Calculated properties

When Ta$_{0.64}$Zr$_{0.2}$Ti$_{0.16}$O$_{2.32}$ glass is calculated with r2SCAN+rVV10 (remark: a learned potential made the glass), the average BEC of O is -2.54 e, the average BEC of Ta is 6.19 e, the average BEC of Ti is 4.98 e and the average BEC of Zr is 5.53 e.
When Al$_{0.57}$Bi$_{0.43}$O$_{1.5}$ glass is calculated with r2SCAN+rVV10 (remark: a learned potential made the glass), the average BEC of Al is 2.82 e, the average BEC of Bi is 3.91 e and the average BEC of O is -2.19 e.
We ran r2SCAN+rVV10 on amorphous Si32Te63Se5 (remark: a learned potential made the glass) and found that its average BEC of Se is -1.52 e, its average BEC of Si is 1.81 e and its average BEC of Te is -0.81 e.
When Si$_{0.22}$Se$_{0.78}$ glass is calculated with r2SCAN+rVV10 (remark: a learned potential made the glass), the average BEC of Se is -0.63 e and the average BEC of Si is 2.23 e.
We ran r2SCAN+rVV10 on SiO$_2$–Na$_2$O glass (72.2 mol% SiO$_2$, 27.8 mol% Na$_2$O) (remark: a learned potential made the glass) and found that its average BEC of Na is 1.06 e, its average BEC of O is -1.60 e and its average BEC of Si is 3.01 e.
When SiLaO$_x$N$_y$ glass (Si:La = 93:7, O:N = 37:63) is calculated with r2SCAN+rVV10 (remark: a learned potential made the glass), the average BEC of La is 3.96 e, the average BEC of N is -2.34 e, the average BEC of O is -1.97 e and the average BEC of Si is 3.24 e.
We ran r2SCAN+rVV10 on Si$_{0.65}$Al$_{0.21}$B$_{0.14}$O$_{1.825}$ glass (remark: a learned potential made the glass; the cells have voids) and found that its average BEC of Al is 2.67 e, its average BEC of B is 2.18 e, its average BEC of O is -1.61 e and its average BEC of Si is 3.19 e.
We ran r2SCAN+rVV10 on AlSiBO$_x$N$_y$ glass (Al:Si:B = 80:12:8, O:N = 73:27) (remark: a learned potential made the glass) and found that its average BEC of Al is 2.74 e, its average BEC of B is 2.02 e, its average BEC of N is -2.19 e, its average BEC of O is -1.91 e and its average BEC of Si is 3.05 e.
We ran r2SCAN+rVV10 on Sn$_{0.71}$In$_{0.2}$Ga$_{0.09}$O$_{1.86}$ glass (remark: a learned potential made the glass) and found that its average BEC of Ga is 3.13 e, its average BEC of In is 3.40 e, its average BEC of O is -2.09 e and its average BEC of Sn is 4.12 e.
When Si$_{0.29}$Te$_{0.31}$Se$_{0.4}$ glass is calculated with r2SCAN+rVV10 (remark: a learned potential made the glass), the average BEC of Se is -1.25 e, the average BEC of Si is 2.11 e and the average BEC of Te is -0.38 e.
When La$_{0.83}$Zr$_{0.17}$O$_{1.585}$ glass is calculated with r2SCAN+rVV10 (remark: a learned potential made the glass), the average BEC of La is 4.10 e, the average BEC of O is -2.67 e and the average BEC of Zr is 4.83 e.
When Si$_{0.91}$Zr$_{0.09}$O$_2$ glass is calculated with r2SCAN+rVV10 (remark: a learned potential made the glass; the cells have voids), the average BEC of O is -1.67 e, the average BEC of Si is 3.25 e and the average BEC of Zr is 4.18 e.